NiMo2 (I4/mcm, No. 140) by MACE-MPA-0 (machine-learned potential) → volume 13.9 Å³/atom
PtKCsTe2 (Imm2, No. 44) by HISS → volume 36.0 Å³/atom